First-principles data

Crystal	System	Method	Remark	Result
non-crystalline Ga-Zn oxide of metal composition Ga:Zn = 1:5	Zn atom (bonded to 4 O; to 5 O without the defect; 3.92 Å from the defect) at an O vacancy (charge 0; the missing O was bonded to 2 Ga and 1 Zn; nearest metals Ga at 1.5 Å, Ga at 1.5 Å, Zn at 2.1 Å, Zn at 3.0 Å and Zn at 3.4 Å)	HSE06 on r2SCAN geometries	such values missed their lab check; a learned potential made the glass	quadrupole coupling C_Q of ⁶⁷Zn -35.2 MHz
non-crystalline In-Zn oxide of metal composition In:Zn = 1:2	Zn atom (neighbours O at 1.95, 2.03, 2.03 and 2.09 Å; nearest metal Zn at 2.86 Å; 3.27 Å from the defect) at an O vacancy (charge +2; the missing O was bonded to 1 In and 3 Zn; nearest metals Zn at 1.6 Å, Zn at 2.2 Å, Zn at 2.2 Å, In at 3.2 Å and In at 3.3 Å)	r²SCAN	such values missed their lab check; a learned potential made the glass; includes a lasting rearrangement of the glass	quadrupole coupling C_Q of ⁶⁷Zn -11.9 MHz; field-gradient asymmetry η 0.80
non-crystalline In-Zn oxide of metal composition In:Zn = 1:3	Zn atom (bonded to 4 O at 1.98 to 2.05 Å) (the lower in coupling of 2 such), quenched, defect-free, sample ID 7	r2SCAN with semicore states	such values missed their lab check; a learned potential made the glass	quadrupole coupling C_Q of ⁶⁷Zn 23.1 MHz
amorphous In-Ga-Zn oxide (In:Ga:Zn = 10:1:1)	Zn atom (bonded to 5 O; to 4 O without the defect; 3.51 Å from the defect) at an O vacancy holding one H (charge -1; as H on metal; the missing O was bonded to 2 In and 1 Ga; nearest metals In at 1.6 Å, In at 2.1 Å, Ga at 2.4 Å, Zn at 3.6 Å and In at 3.9 Å)	HSE06 on r2SCAN geometries	such values missed their lab check; a learned potential made the glass; it may ionize in a larger cell; metals trap two of the electrons, and in HSE06 such forms are almost never as stable as charge +1	quadrupole coupling C_Q of ⁶⁷Zn 16.9 MHz
non-crystalline In-Zn oxide of metal composition In:Zn = 1:5	Zn atom (bonded to 4 O; 3.51 Å from the defect) at an O vacancy holding one H (charge -1; as H on metal; the missing O was bonded to 1 In and 3 Zn; nearest metals Zn at 1.9 Å, Zn at 2.0 Å, Zn at 2.1 Å, In at 2.6 Å and Zn at 3.1 Å)	HSE06 on r2SCAN geometries	such values missed their lab check; a learned potential made the glass; metals trap two of the electrons, and in HSE06 such forms are almost never as stable as charge +1	quadrupole coupling C_Q of ⁶⁷Zn 19.4 MHz
amorphous In-Ga-Zn oxide (In:Ga:Zn = 1:3:6)	Zn atom (with a share of the trapped electrons; neighbours O at 2.02, 2.03 and 2.05 Å; nearest metal Zn at 2.43 Å; 2.4 Å from the defect) at an O vacancy (charge 0; the missing O was bonded to 1 Ga and 3 Zn; nearest metals Zn at 1.5 Å, Ga at 2.2 Å, Zn at 2.4 Å, Zn at 2.6 Å and Ga at 3.1 Å)	LAK on r2SCAN geometries	such values missed their lab check; a learned potential made the glass; it may ionize in a larger cell	quadrupole coupling C_Q of ⁶⁷Zn 17.3 MHz; field-gradient asymmetry η 0.80
amorphous multicomponent oxide with In, Ga and Zn cations in a mole ratio of 5:1:6	Zn atom (bonded to 4 O; 2.97 Å from the defect) at an O vacancy (charge +2; the missing O was bonded to 1 In and 2 Zn; nearest metals In at 2.2 Å, Zn at 2.7 Å, Zn at 2.8 Å, Zn at 2.8 Å and Zn at 3.0 Å)	LAK on r2SCAN geometries	such values missed their lab check; a learned potential made the glass; includes a lasting rearrangement of the glass	quadrupole coupling C_Q of ⁶⁷Zn 21.4 MHz
amorphous multicomponent oxide with In, Ga and Zn cations in a mole ratio of 2:3:1	Zn atom (bonded to 5 O at 1.92 to 2.23 Å), quenched, defect-free, sample ID 5	LAK on r2SCAN geometries	such values missed their lab check; a learned potential made the glass	quadrupole coupling C_Q of ⁶⁷Zn 22.5 MHz
non-crystalline In-Zn oxide of metal composition In:Zn = 2:1	Zn atom (bonded to 4 O; 3.98 Å from the defect) at interstitial H (charge +1; as a hydroxyl; nearest metals In at 2.6 Å, In at 2.7 Å, In at 3.0 Å, In at 3.1 Å and In at 3.1 Å)	HSE06 on r2SCAN geometries	such values missed their lab check; a learned potential made the glass; includes a lasting rearrangement of the glass	quadrupole coupling C_Q of ⁶⁷Zn 16.4 MHz
amorphous Ga-Zn oxide (Ga:Zn = 1:2)	Zn atom (bonded to 5 O; 3.16 Å from the defect) at an O vacancy holding one H (charge -1; as H on metal; the missing O was bonded to 1 Ga and 3 Zn; nearest metals Zn at 1.3 Å, Ga at 1.7 Å, Zn at 2.0 Å, Zn at 2.1 Å and Zn at 3.2 Å)	HSE06 on r2SCAN geometries	such values missed their lab check; a learned potential made the glass; it may ionize in a larger cell; metals trap two of the electrons, and in HSE06 such forms are almost never as stable as charge +1	quadrupole coupling C_Q of ⁶⁷Zn -23.3 MHz
amorphous In-Ga-Zn oxide (In:Ga:Zn = 2:1:3)	Zn atom (bonded to 4 O; to 5 O without the defect; 2.35 Å from the defect) at an O vacancy holding one H (charge -1; as H on metal; the missing O was bonded to 3 In and 1 Zn; nearest metals In at 2.0 Å, In at 2.1 Å, Zn at 2.4 Å, Zn at 3.2 Å and Zn at 3.2 Å)	LAK on r2SCAN geometries	such values missed their lab check; a learned potential made the glass; it may ionize in a larger cell; metals trap two of the electrons, and in HSE06 such forms are almost never as stable as charge +1; includes a lasting rearrangement of the glass	quadrupole coupling C_Q of ⁶⁷Zn 18.7 MHz
non-crystalline Ga-Zn oxide of metal composition Ga:Zn = 1:1	Zn atom (bonded to 4 O; 3.61 Å from the defect) at an O vacancy (charge 0; the missing O was bonded to 3 Ga; nearest metals Ga at 1.5 Å, Ga at 1.9 Å, Ga at 2.1 Å, Zn at 3.2 Å and Zn at 3.6 Å)	r²SCAN	such values missed their lab check; a learned potential made the glass; includes a lasting rearrangement of the glass; the sign means little, as η is near 1	quadrupole coupling C_Q of ⁶⁷Zn 9.7 MHz; field-gradient asymmetry η 0.98
amorphous In-Ga-Zn oxide (In:Ga:Zn = 1:1:4)	Zn atom (bonded to 4 O; 3.64 Å from the defect) at an O vacancy with one H 3.4 Å away (charge -1; as H on metal; the missing O was bonded to 1 Ga and 2 Zn; the metals nearest to the vacant site are Zn at 1.6 Å, Zn at 1.7 Å, Zn at 2.1 Å, Zn at 2.2 Å and Zn at 3.3 Å)	HSE06 on r2SCAN geometries	such values missed their lab check; a learned potential made the glass; it may ionize in a larger cell; metals trap two of the electrons, and in HSE06 such forms are almost never as stable as charge +1; includes a lasting rearrangement of the glass	quadrupole coupling C_Q of ⁶⁷Zn 20.3 MHz
non-crystalline In-Zn oxide of metal composition In:Zn = 1:1	Zn atom (bonded to 5 O; 3.00 Å from the defect) at interstitial H (charge -1; as H on metal; nearest metals In at 1.8 Å, In at 1.9 Å, Zn at 2.9 Å, Zn at 3.0 Å and Zn at 3.2 Å)	LAK on r2SCAN geometries	such values missed their lab check; a learned potential made the glass; usually not the lowest form at this charge	quadrupole coupling C_Q of ⁶⁷Zn 26.0 MHz
amorphous Ga-Zn oxide (Ga:Zn = 2:1)	Zn atom (with a share of the trapped electrons; neighbours O at 1.94, 2.12 and 2.13 Å; nearest metal Ga at 2.39 Å; 4.01 Å from the defect) at interstitial H (charge -1; as a hydroxyl; nearest metals Ga at 2.5 Å, Zn at 2.5 Å, Ga at 2.5 Å, Ga at 2.7 Å and Ga at 2.8 Å)	r²SCAN	such values missed their lab check; a learned potential made the glass; metals trap two of the electrons; the sign means little, as η is near 1	quadrupole coupling C_Q of ⁶⁷Zn -22.1 MHz; field-gradient asymmetry η 0.95
amorphous multicomponent oxide with In, Ga and Zn cations in a mole ratio of 1:2:1	Zn atom (bonded to 4 O and 1 H; to 4 O without the defect; 1.90 Å from the defect) at an O vacancy holding two H (charge +2; as one H on metal and a hydroxyl; the missing O was bonded to 2 Ga and 1 Zn; nearest metals Ga at 1.7 Å, Zn at 2.1 Å, Ga at 2.9 Å, Ga at 3.1 Å and Zn at 3.3 Å)	HSE06 on r2SCAN geometries	such values missed their lab check; a learned potential made the glass; includes a lasting rearrangement of the glass	quadrupole coupling C_Q of ⁶⁷Zn -24.1 MHz
amorphous In-Ga-Zn oxide (In:Ga:Zn = 1:3:2)	Zn atom (bonded to 4 O; 3.67 Å from the defect) at an O vacancy (charge +2; the missing O was bonded to 2 Ga and 1 Zn; nearest metals Ga at 1.9 Å, Zn at 2.6 Å, Ga at 2.6 Å, Ga at 3.3 Å and Zn at 3.4 Å)	HSE06 on r2SCAN geometries	such values missed their lab check; a learned potential made the glass	quadrupole coupling C_Q of ⁶⁷Zn -18.4 MHz
amorphous multicomponent oxide with In, Ga and Zn cations in a mole ratio of 5:1:3	Zn atom (bonded to 4 O at 1.92 to 2.04 Å) (the 2nd highest in coupling of 3 such), quenched, defect-free, sample ID 5	LAK on r2SCAN geometries	such values missed their lab check; a learned potential made the glass	quadrupole coupling C_Q of ⁶⁷Zn 19.0 MHz
non-crystalline In-Zn oxide of metal composition In:Zn = 5:1	Zn atom (bonded to 4 O at 1.94 to 2.06 Å), quenched, defect-free, sample ID 6	r2SCAN with semicore states	such values missed their lab check; a learned potential made the glass	quadrupole coupling C_Q of ⁶⁷Zn 11.9 MHz
amorphous multicomponent oxide with In, Ga and Zn cations in a mole ratio of 1:4:1	Zn atom (bonded to 4 O; 2.31 Å from the defect) at an O vacancy (charge 0; the missing O was bonded to 1 In, 1 Ga and 1 Zn; nearest metals In at 2.3 Å, Zn at 2.3 Å, Ga at 2.6 Å, Ga at 2.6 Å and Zn at 3.2 Å)	HSE06 on r2SCAN geometries	such values missed their lab check; a learned potential made the glass; it may ionize in a larger cell; includes a lasting rearrangement of the glass; the sign means little, as η is near 1	quadrupole coupling C_Q of ⁶⁷Zn -16.2 MHz
amorphous In-Ga-Zn oxide (In:Ga:Zn = 3:2:1)	Zn atom (bonded to 5 O; 2.85 Å from the defect) at interstitial H (charge +1; as a hydroxyl; nearest metals In at 2.3 Å, In at 2.5 Å, In at 2.6 Å, Zn at 2.7 Å and In at 2.8 Å)	LAK on r2SCAN geometries	such values missed their lab check; a learned potential made the glass	quadrupole coupling C_Q of ⁶⁷Zn -27.4 MHz
amorphous InGaZnO₄ generated with a cooling rate of 3 K/ps	Zn atom (bonded to 4 O; 3.12 Å from the defect) at interstitial H (charge +1; as a hydroxyl; nearest metals Ga at 2.4 Å, Zn at 2.5 Å, In at 2.6 Å, In at 3.1 Å and Zn at 3.1 Å)	r²SCAN	such values missed their lab check; a learned potential made the glass	quadrupole coupling C_Q of ⁶⁷Zn 26.1 MHz; field-gradient asymmetry η 0.59